compound  functional  remark  harmonic-oscillator adsorption free energy at 10 Pa, 200 °C [eV]  harmonic-oscillator adsorption free energy at 10 Pa, 300 °C [eV]  harmonic-oscillator adsorption free energy at 10 Pa, 400 °C [eV]
AlH(CH3)Cl adsorbed on Al-terminated NiAl(100)  optB88-vdW//rev-vdW-DF2  the same calculation in rev-vdW-DF2 missed its lab check on binding energies  -1.21  -0.95  -0.68
CHCNH2 adsorbed on Al/Cu-terminated η2-CuAl(001) (axes b < c < a)  RPBE//rev-vdW-DF2  the same calculation in rev-vdW-DF2 missed its lab check on binding energies  -0.57  -0.28  -0.01
CH3NHCH2CH2N(CH3)CH3 adsorbed on Al-terminated Ni2Al3(10-11)  r2SCAN+rVV10//rev-vdW-DF2  the same calculation in rev-vdW-DF2 missed its lab check on binding energies  -0.41  -0.10  0.21